Compound  Symmetry  Functional  Conduction-band density-of-states effective mass [mₑ]  Nc at 300 K [per cm³]  gap to the next-higher conduction band in the same spin channel [eV]  Hole effective mass [mₑ]  Density-of-states mass md* for holes [mₑ]  300 K effective density of valence-band states NV [per cm³]
C₂K₂MnO₆  R3̄m  r2SCAN+U  1.1  2.9e+19  0.65  2.1  4.7  2.5e+20